Simulation summary

1. Cs2AgCuO4 in Amm2, neutral Cs monovacancy (VCs) (6-fold site), 32-atom cell: HSE06 theoretical max. energy gap near EF 2.273 eV, theoretical electronic gap between occupied and empty levels 0.126 eV, net spin magnetisation per cell 1 μB, largest on-site spin moment 0.190 μB
2. ilmenite NiTiO3 in R-3, Sc substituting for Ni, 1 in 8: PBEsol (remark: not the ground state) theoretical max. energy gap near EF 0.794 eV, theoretical electronic gap between occupied and empty levels 0.000 eV
3. Ca2SnTe3 in C2/m: HSE06 theoretical max. energy gap near EF 1.589 eV, theoretical electronic gap between occupied and empty levels 1.589 eV
4. Pb7F12Br2 in P-6, Bi substitutional on Pb (BiPb) (4-fold site), 1 in 14: HSE06 (remark: doubtful: the cell's symmetry or starting geometry may have kept it from a lower structure) theoretical max. energy gap near EF 3.036 eV, theoretical electronic gap between occupied and empty levels 0.000 eV
5. Cd2Zn3O5 in Imm2, Cu substitutional on Zn (CuZn) (site 1 of 2), 1 in 9: HSE06 theoretical max. energy gap near EF 1.486 eV, theoretical electronic gap between occupied and empty levels 1.486 eV, net spin magnetisation per cell 1 μB, largest on-site spin moment 0.776 μB; vs experimental value: Cd0.4Zn0.6O (alloy, wurtzite, P63mc): optical gap = 2.95 eV (direct, electrodeposited polycrystalline film, optical transmission)
6. SnGe4Si7 in P3m1: HSE06 theoretical max. energy gap near EF 0.296 eV, theoretical electronic gap between occupied and empty levels 0.296 eV
7. Ba6HfO8 in Fm-3m, Sr substitutional on Ba (SrBa), 1 in 12: HSE06 theoretical max. energy gap near EF 3.781 eV, theoretical electronic gap between occupied and empty levels 3.781 eV
8. AuCuF6 in R-3: HSE06 (remark: doubtful) theoretical max. energy gap near EF 0.329 eV, theoretical electronic gap between occupied and empty levels 0.329 eV
9. sinoite (disilicon dinitride oxide), vanadium substitutional on Si, 1 in 16: EV93 theoretical max. energy gap near EF 1.774 eV, theoretical electronic gap between occupied and empty levels 0.646 eV
10. Zn2SeTe in Cm, Bi substitutional on Te (BiTe) (site 2 of 3), 1 in 9: HSE06 theoretical max. energy gap near EF 1.158 eV, theoretical electronic gap between occupied and empty levels 0.000 eV; vs experimental value: undoped ZnSe0.5Te0.5 (alloy, F-43m): band gap = 2.12 eV
11. Al7P5As2 in R3m: r2SCAN theoretical max. energy gap near EF 1.577 eV, theoretical electronic gap between occupied and empty levels 1.577 eV
12. Ga3Al2N2P3 in Cm, O substitutional on N (ON) (next to 2 Al and 2 Ga), 1 in 6: HSE06 theoretical max. energy gap near EF 0.675 eV, theoretical electronic gap between occupied and empty levels 0.000 eV